Formula & Space group & Case & Functional & Result \\
\hline
fcc Ir & Fm-3m & neutral N interstitial, 27-atom cell & DFT (PBE) & largest shift of a host atom 0.211 Å \\
BaSrZrSnO$_6$ & Pmmm & - & DFT (PBEsol) & volume 14.0 Å³ per atom \\